Computed values

- tetragonal tin monoxide, Y_Sn-K_Sn associate: HSE (remark: shallow levels aren't counted) only stable charge 0 e
- diamond-cubic Ge (Fd-3m), C on Ge's site next to Ga on Ge's site: HSE (remark: shallow levels aren't counted) only stable charge -1 e
- monoclinic gallium oxide, Ga_i-Zn_Ga associate: HSE (remark: shallow levels aren't counted) only stable charge 2 e
- zinc-blende SiGe, B_Si-B_Si associate, ordered alloy structure: HSE (remark: B_Si–B_Si(-2) can rearrange into a lower defect; shallow levels aren't counted) only stable charge -2 e